RPBE//r2SCAN+rVV10 run on α-cristobalite SiO2(101) with 4.9 F per nm², ligand transfer F* + SiHCl(CH3)2 → H* + SiFCl(CH3)2, which hands H to a top Si atom (originally bonded to 3 O and 1 F), 1.63 nm² cell (remark: not checked against measurements) finished: energy of adsorption before the reaction step (negative if bound) = 0.18 eV, overall reaction energy, separated reactants to separated products = -0.06 eV, reaction energy before product desorption, relative to the separated reactants = 0.12 eV, product desorption energy = -0.18 eV
ωB97M-V//r2SCAN+rVV10 with a CCSD(T) cluster correction run on β-Si3N4(0001) with F and NH coverages of 6.0 and 6.0 nm⁻², respectively, ligand transfer F* + SiCl(CH3)3 → Cl* + SiF(CH3)3, which hands Cl to a top Si atom (originally bonded to 3 N and 1 F), 1.50 nm² slab cell (remark: not checked against measurements) finished: energy of adsorption before the reaction step (negative if bound) = -0.49 eV, overall reaction energy, separated reactants to separated products = 0.24 eV, reaction energy before product desorption, relative to the separated reactants = -0.36 eV, product desorption energy = 0.60 eV
HSE06-D3(BJ)//r2SCAN+rVV10 run on Ge(111), with one H on each top Ge atom, etch step (*Ge)2GeI2 + I2(g) → (*Ge)GeI3 + *GeI (I2 breaking the Ge-Ge back bond; once the site has reacted with 1 HI), 1.25 nm² cell (remark: not checked against measurements) finished: energy of adsorption before the reaction step (negative if bound) = -0.78 eV
HSE06-D3(BJ)//r2SCAN+rVV10 with a ωB97M-V cluster correction run on (2×1)-reconstructed Si(100) carrying one I on every dimer atom, etch step (*Si)2(*SiI)SiI + Br(g) → (*Si)2SiIBr + *SiI• (Br• breaking the Si-Si dimer bond), 1.18 nm² slab cell (remark: not checked against measurements; includes the strain of a crowded layer; without the halogen atom's spin-orbit coupling) finished: energy of adsorption before the reaction step (negative if bound) = -0.40 eV